DFT results

HSE06 on r2SCAN geometries predicts that an O atom (bonded to 3 In and 1 Zn; 2.83 Å from the defect) at interstitial H (charge -1; as H on metal; nearest metals In at 1.9 Å, In at 2.0 Å, Zn at 2.5 Å, Zn at 2.8 Å and In at 3.0 Å) in a-In-Zn-O (cation ratio In:Zn = 2:1) (remark: such values missed their lab check; a learned potential made the glass; usually not the lowest form at this charge) has a ¹⁷O C_Q of -1.10 MHz. DFT-r2SCAN gives an O atom (bonded to 3 Ga; 3.35 Å from the defect) at an O vacancy holding one H (charge -1; as H on metal; the missing O was bonded to 2 Ga and 1 Zn; nearest metals Zn at 1.8 Å, Ga at 1.8 Å, Ga at 2.4 Å, Ga at 3.0 Å and Ga at 3.2 Å) in amorphous Ga-Zn oxide (Ga:Zn = 2:1) (remark: such values missed their lab check; a learned potential made the glass; it may ionize in a larger cell; metals trap two of the electrons) a ¹⁷O C_Q of 4.07 MHz and an asymmetry η<sub>Q</sub> of the quadrupole coupling tensor of 0.19. HSE06 on r2SCAN geometries predicts that an O atom (bonded to 4 Zn; to 5 Zn without the defect; 2.56 Å from the defect) at an O vacancy (charge 0; the missing O was bonded to 1 Ga and 2 Zn; nearest metals Zn at 1.6 Å, Zn at 1.6 Å, Ga at 2.4 Å, Zn at 2.7 Å and Zn at 2.8 Å) in a-Ga-Zn-O (cation ratio Ga:Zn = 1:5) (remark: such values missed their lab check; a learned potential made the glass) has a ¹⁷O C_Q of -1.98 MHz. LAK on r2SCAN geometries predicts that an O atom (bonded to 1 Ga and 2 Zn; 2.79 Å from the defect) at an O vacancy (charge 0; the missing O was bonded to 2 In, 1 Ga and 1 Zn; nearest metals Ga at 1.5 Å, In at 2.1 Å, In at 2.6 Å, Zn at 2.9 Å and Zn at 3.0 Å) in amorphous In-Ga-Zn oxide (In:Ga:Zn = 3:2:1) (remark: such values missed their lab check; a learned potential made the glass) has a ¹⁷O C_Q of -2.90 MHz.